At the DFT-r2SCAN level, Ca2YPt3 (Cmmm) shows an incompressibility of 85 GPa.

According to DFT-r2SCAN, La4InSnN (Cmcm, #63) has an incompressibility of 55 GPa.